Formula; Space group; Case; Method; Remark; Result; lab value
ordered In0.5Al0.5P0.5As0.5; P3m1; keeping the InAlPSb lattice; PBEsol; -; B_0 39 GPa; -
MgMnRu2; R-3m; -; PET-OMat-S (machine-learned potential); -; volume 14 Å³/atom; -
Mg3Zn2CdSe3Te3; Cm; -; HSE06; -; calculated smallest valence-to-conduction band gap at the same k-point 2.252 eV; -
Mn2CoPt2Pd3; Amm2; -; PET-OMat-S (machine-learned potential); -; B_0 137 GPa; -
Pb3CdSeTe3; Cm; +3% equibiaxial strain in (001); PBEsol; -; volume 31 Å³/atom; -
Cr3Al4; I4/mmm; -; PBEsol; -; "near-Fermi-level density of states (DOS, window half-width ≈ 0.2 eV) 0.485 states/eV per atom; spin polarization near the Fermi level -15.06 %; maximum local spin moment 1.843 Bohr magnetons"; -
Cu2CdGeSe4 (copper cadmium germanium selenide); I-4; keeping the Cu2ZnGeSe4 lattice; HSE06; -; calculated smallest valence-to-conduction band gap at the same k-point 1.198 eV; unstrained Cu2CdGeSe4 (α, stannite type, I-42m): band gap 1.29 eV
LaRuSi2; Cmcm; -; HSE06; -; volume 19 Å³/atom; -
MgPb3S2SeTe; I4mm; +1.6% axial strain along [110] at fixed cross-section; HSE06; -; "E_onset (α = 10 μm⁻¹) 2.062 eV; R(589 nm) 41.06 %; index of refraction at 589 nm 4.493; absorption index k at 589 nm 0.567; index of refraction at 193 nm 1.357; absorption index k at 193 nm 1.877"; -
TaAg8; I4/mmm; +0.8% biaxial strain in the (001) plane; PBEsol; -; volume 17 Å³/atom; -
ordered PbCdSe0.5Te1.5; Pmm2; -; PBEsol; -; volume 29 Å³/atom; -
Fe2Pd2Ni3; C2/m; +1.6% equibiaxial strain in (001); PBEsol; -; "distance from iron to the furthest atom in its first coordination sphere 2.688 angstrom; strain component in the direction normal to (001) -1.650 %"; -
LaNa2BiS4; P-1; uniaxial [001] strain of -1%; MACE-MPA-0 (machine-learned potential); -; volume 25 Å³/atom; -
LaGaO3; Pm-3m; -; r2SCAN; -; formation energy per atom -3.0 eV/atom; -
LiAgIn2Se4; I-4; +1% biaxial strain in the (100) plane; HSE06; -; volume 28 Å³/atom; -
CoNi3Cu2; P3m1; uniaxial [11-20] strain of +1.2%; r2SCAN; -; "near-Fermi-level density of states (DOS, window half-width ≈ 0.2 eV) 0.858 states/eV per atom; spin polarization near the Fermi level -64.51 %; maximum local spin moment 1.923 Bohr magnetons"; -
Ga3AlBN5; R3m; -; r2SCAN; -; volume 10 Å³/atom; -
Hf5FeAg4; P4/mmm; -; r2SCAN; doubtful: it includes the strain energy of another functional's geometry; formation energy per atom 0.0 eV/atom; -
Ga2In2As3Sb; P3m1; -; PBEsol; -; formation energy per atom -0.2 eV/atom; -
C14H4Br6N4; P-1; -; rVV10; -; volume 15 Å³/atom; -
orthorhombic perovskite barium titanium oxide; -; under +3.6% shear between [001] and [010]; r2SCAN; -; calculated energy gap 2.4 eV; BaTiO3 (P4mm): band gap 3.3 eV (n-type)
WV3S4Se2Te2; P3m1; -; r2SCAN+D3(BJ); -; formation energy per atom -0.8 eV/atom; -
CsVN2; Fd-3m; uniaxial [110] strain of +1%; HSE06; -; calculated energy gap 1.2 eV; -
PdCu2Si; P4/mmm; -; r2SCAN; -; formation energy per atom -0.2 eV/atom; -